With r2SCAN+rVV10, we obtain for Rh5 cluster adsorbed on clean NiAl(110) (lowest-lying isomer found, unreacted with the support) (remark: this method missed its lab check; a larger cell may hold a lower, longer shape) an energy to detach one atom as an isolated adatom of 0.70 eV.
Calculations on a 3-atom Cu cluster on Ru(0001), with a full layer of H in fcc hollows (lowest form found, unreacted with the surface) with r2SCAN+rVV10 (remark: this method missed its lab check; rests on an intact structure that is metastable against reacting with the surface) yield an energy to detach one atom as an isolated adatom of 0.95 eV.
Calculations on Sb_6 cluster on the clean Ti-terminated TiN(111) surface (lowest-lying isomer found, unreacted with the support) with r2SCAN+rVV10 (remark: this method missed its lab check; a larger cell may hold a lower, longer shape; the program warned about an electronic state; the slab's magnetism may be an artefact) yield an energy to detach one atom as an isolated adatom of 0.04 eV.
Calculations on a supported Ir_5 cluster on a single layer of MoTe$_{2}$ (lowest-lying isomer found, unreacted with the support) with r2SCAN+rVV10 (remark: this method missed its lab check; rests on an intact structure that is metastable against reacting with the surface) yield an energy to detach one atom as an isolated adatom of 1.81 eV and an energy to split into adsorbed clusters of 3 and 2 atoms of 3.56 eV.
Calculations on a supported Mo_6 cluster on a single layer of MoS$_{2}$ (lowest-lying isomer found, unreacted with the support) with GGA-PBEsol (remark: the same calculation in r2SCAN+rVV10 missed its lab check; rests on an intact structure that is metastable against reacting with the surface) yield an energy to detach one atom as an isolated adatom of 3.87 eV and an energy to split into adsorbed clusters of 4 and 2 atoms of 4.89 eV.
With rev-vdW-DF2, we obtain for Cu6 cluster adsorbed on clean GaAs(110) (lowest-lying isomer found, unreacted with the support) (remark: the same calculation in r2SCAN+rVV10 missed its lab check; may include a change of the surface itself; an atom lies within the surface; a larger cell may hold a lower, longer shape; rests on an intact structure that is metastable against reacting with the surface) an energy to detach one atom as an isolated adatom of 0.71 eV.
Calculations on Pt_3/c-TaN(100) (clean surface, distorted cubic substrate) (lowest-lying isomer found, unreacted with the support) with GGA-PBEsol (remark: the same calculation in r2SCAN+rVV10 missed its lab check; rests on an intact structure that is metastable against reacting with the surface; a soft, vacancy-free slab, unlike the real crystal) yield an energy to detach one atom as an isolated adatom of 1.03 eV.
Calculations on Cu_5 cluster on β-Si$_{3}$N$_{4}$(10$\bar{1}$0) with 4.5 NH$_{2}$ and 4.5 NH groups per nm² (lowest-lying isomer found, unreacted with the support) with r2SCAN+rVV10 (remark: this method missed its lab check; may include a change of the surface itself; an atom lies within the surface) yield an energy to detach one atom as an isolated adatom of 1.67 eV.
Calculations on Mo6 cluster adsorbed on clean MgO(100) (lowest-lying isomer found, unreacted with the support) with GGA-PBEsol (remark: the same calculation in r2SCAN+rVV10 missed its lab check; the program warned about an electronic state) yield an energy to detach one atom as an isolated adatom of 5.05 eV.
With RPBE, we obtain for Ti_3 adsorbed on pristine β-Mo$_{2}$N(001) (lowest-lying isomer found, unreacted with the support) (remark: the same calculation in r2SCAN+rVV10 missed its lab check; rests on an intact structure that is metastable against reacting with the surface) an energy to detach one atom as an isolated adatom of 0.87 eV.
With r2SCAN+rVV10, we obtain for a 5-atom Ni cluster on α-cristobalite SiO2(101) with 4.9 single silanols per nm² (lowest form found, unreacted with the surface) (remark: this method missed its lab check; may include a change of the surface itself; rests on an intact structure that is metastable against reacting with the surface) an energy to detach one atom as an isolated adatom of 2.20 eV.
With rev-vdW-DF2, we obtain for a supported In_6 cluster on a single layer of WSe$_{2}$ (lowest-lying isomer found, unreacted with the support) (remark: the same calculation in r2SCAN+rVV10 missed its lab check; a larger cell may hold a lower, longer shape) an energy to detach one atom as an isolated adatom of 1.26 eV.
With GGA-PBEsol, we obtain for a 4-atom Cu cluster on monolayer 1T-PtSe2 (lowest form found, unreacted with the surface) (remark: the same calculation in r2SCAN+rVV10 missed its lab check; rests on an intact structure that is metastable against reacting with the surface) an energy to detach one atom as an isolated adatom of 0.82 eV.
With GGA-PBEsol, we obtain for a 4-atom Rh cluster on bare α-MoO3(010) (lowest form found, unreacted with the surface) (remark: the same calculation in r2SCAN+rVV10 missed its lab check; may include a change of the surface itself; an atom lies within the surface) an energy to detach one atom as an isolated adatom of 0.88 eV.
With GGA-PBEsol, we obtain for W6 cluster adsorbed on clean GaN(10$\bar{1}$0) (lowest-lying isomer found, unreacted with the support) (remark: the same calculation in r2SCAN+rVV10 missed its lab check; a larger cell may hold a lower, longer shape; rests on an intact structure that is metastable against reacting with the surface) an energy to detach one atom as an isolated adatom of 2.62 eV and an energy to split into adsorbed clusters of 4 and 2 atoms of 3.47 eV.
Calculations on Rh6 cluster adsorbed on clean TiC(100) (lowest-lying isomer found, unreacted with the support) with r2SCAN+rVV10 (remark: this method missed its lab check; a larger cell may hold a lower, longer shape; rests on an intact structure that is metastable against reacting with the surface; the program warned about an electronic state) yield an energy to detach one atom as an isolated adatom of 1.31 eV, an energy to split into adsorbed clusters of 4 and 2 atoms of 1.39 eV and an energy to split into adsorbed clusters of 3 and 3 atoms of 1.60 eV.